Calculated properties

Q: What does SevenNet-l3i5 (machine-learned potential) give for the As_Se defect in Mg6S5Se (space group C2/m) (1 in every 6 substituted)?
A: The energy of substitution is 1.95 eV.

Q: What does HSE12 give for the Ga_Mg defect (6-fold site) in dimagnesium silicate (space group Cmc21) (1 in every 12 substituted)?
A: The calculated largest gap near E_F is 4.254 eV, the calculated highest occupied to lowest unoccupied eigenvalue gap is 1.556 eV, the net spin magnetic moment per cell is 1 μ_B and the maximum atom-resolved spin moment is 0.241 μ_B.
Experiment gives undoped Mg2SiO4 (forsterite, Pnma) a band gap of 8.7 eV (300 K, normal-incidence specular reflectance).

Q: What does SG4 give for Sr2CoVO6 (space group Fm-3m)?
A: The volume per atom is 10.7 Å³ per atom.

Q: What does DFT (r2SCAN) give for NbZn2Ga (space group P4/mmm)?
A: The unit cell dimension a is 3.874 angstrom and the unit cell dimension c is 3.991 angstrom.

Q: What does hybrid DFT (HSE06) give for the (0 1 0) surface plane of CaAg2GeF8 (space group Cmmm) (d_slab = 11.4 Å)?
A: The mean nearest-neighbour (NN) spacing is 1.983 angstrom, the geometric slab thickness excluding atomic radii is 10.31 angstrom and the separation of the closest pair of atoms is 1.784 angstrom.

Q: What does DFT (r2SCAN) give for the (1 0 0) surface plane of V4Ru4Ni5 (space group I4/m) (d_slab = 4.6 Å)?
A: The mean nearest-neighbour (NN) spacing is 2.307 angstrom, the geometric slab thickness excluding atomic radii is 3.885 angstrom and the separation of the closest pair of atoms is 2.253 angstrom.

Q: What does HSE03 give for 4H-Ag (space group P63/mmc)?
A: The average DOS within approximately ±0.2 eV of the Fermi level is 0.247 states/eV per atom and the average Fermi velocity is 15.38 10⁵ m/s.

Q: What does rMS-RPBEl give for I substituting for Se (6-fold site) in Sb2Se2Te (space group R3m) (1 in 14) (remark: doubtful: it includes the strain energy of another functional's geometry)?
A: The energy of substitution is 0.96 eV.

Task: estimate the DFT-PBEsol result for HfRhCoGa (space group F-43m).
Answer: K_0 195 GPa

Q: What does r²SCAN+rVV10 give for the Ti_Cr defect in MgMnCr4Se8 (space group I-4m2) (1 in every 8 substituted)?
A: The net spin magnetic moment per cell is 32 μ_B and the maximum atom-resolved spin moment is 4.361 μ_B.

Task: estimate the TM result for the (1 1 0) surface plane of LaCoPdP2 (space group P4/nmm) (d_slab = 6.2 Å).
Answer: calculated band gap E_g 0.00 eV

Q: What does hybrid DFT (HSE06) give for Sc3GaAl4N8 (space group Cm)?
A: The unit cell dimension a is 21.07 angstrom, the unit-cell parameter b is 3.266 angstrom and the unit cell dimension c is 5.724 angstrom.

Q: What does hybrid DFT (HSE06) give for the Lu_Y defect in zircon-type yttrium vanadate (1 in every 6 substituted)?
A: The unit cell dimension a is 7.109 angstrom, the unit cell dimension c is 6.253 angstrom, the mean distance between the dopant and its 8 nearest neighbours is 2.349 angstrom and the change in average atomic volume is -0.541 %.

Q: What does optB88-vdW give for Cd substituting for Au in ZrAu2Ga (space group Fm-3m) (1 in 16)?
A: The average DOS within approximately ±0.4 eV of the Fermi level is 0.415 states/eV per atom.

Q: What does PET-OMat-S (machine-learned potential) give for the Ga_Zn defect (4-fold site) in Ba2MgZn3Si4 (space group P-4m2) (1 in every 12 substituted)?
A: The energy of substitution is -0.13 eV.

Q: What does DFT (LDA) give for PdFeTe2 (space group P-3m1) (remark: doubtful; without LO-TO splitting)?
A: The highest optical phonon frequency at Γ is 175 cm-1.

Q: What does r²SCAN+rVV10 give for CrAlF6 (space group R-3)?
A: The maximum atom-resolved spin moment is 2.550 μ_B.

Task: estimate the r²SCAN+D3(BJ)-ATM result for Rh5AgIn4 (space group P4/mmm).
Answer: formation energy per atom -0.38 eV atom⁻¹

Q: What does HISS give for the (0 0 1) surface plane of CsTeSe3 (space group P21/c) (d_slab = 13.1 Å)?
A: The calculated band gap E_g is 1.58 eV.

Q: What does DFT (r2SCAN) give for the (1 0 0) surface plane of Zr4PtZn (space group C2/m) (d_slab = 16.3 Å)?
A: The work function Φ is 4.16 eV.

Q: What does DFT-PBEsol give for the (110) surface of HfTi4C5 (space group C2/m) (8.8 Å film)?
A: The average DOS within approximately ±0.2 eV of the Fermi level is 0.241 states/eV per atom.

Q: What does MS-B86bl give for the (1 1 0) surface plane of BaSrSi (space group F-43m) (d_slab = 10.9 Å)?
A: The ionisation energy is 2.43 eV.

Task: estimate the DFT (LDA) result for the (1 1 1) surface plane of Sc6Sn2O (space group Fm-3m) (d_slab = 15.3 Å).
Answer: work function Φ 3.51 eV

Task: estimate the SCAN result for the Mo_Hf defect in 1T-hafnium(IV) selenide (space group P-3m1) (1 in every 9 substituted) (remark: doubtful: the moment doesn't fit the electron count, so bands are partly filled on this k-mesh).
Answer: net spin magnetic moment per cell 0.803 μ_B and maximum atom-resolved spin moment 0.780 μ_B